{"formula": "CoIrNbRu", "sg": "Pmmm, no. 47", "case": "P = 1.5 GPa", "xc": "r2SCAN", "distance from Ru to its farthest first-shell neighbor [angstrom]": 2.699, "change in cell volume [%]": -0.504}
{"formula": "RuAl2", "sg": "Fddd", "case": "at 8 GPa", "xc": "PBEsol", "distance from Ru to its farthest first-shell neighbor [angstrom]": 2.678, "change in cell volume [%]": -3.997}
{"formula": "CuRuY", "sg": "Imma, no. 74", "case": "biaxial ε_∥ = +2%, (001) plane", "xc": "r2SCAN", "distance from Ru to its farthest first-shell neighbor [angstrom]": 2.646, "strain perpendicular to the (001) plane [%]": -2.442}
{"formula": "Ge₂Ru", "sg": "C2/m, no. 12", "case": "P = 20 GPa", "xc": "r2SCAN", "distance from Ru to its farthest first-shell neighbor [angstrom]": 2.961, "change in cell volume [%]": -9.597}